Calculated properties

SrOs₂Ga₂B (space group P4/mmm, #123) | r²SCAN | mean atomic volume 17 Å³ per atom
Ce₂RhPt₄Si₃ (space group Ibam, #72) | r²SCAN | formation energy from the elements -1.1 eV per atom
CsMnFeAs₂ (space group P4₂/mmc, #131) | r²SCAN | formation energy from the elements -0.5 eV per atom
K3AlH6 (space group P21/c) | PBE | net magnetization 0.0 μ_B/atom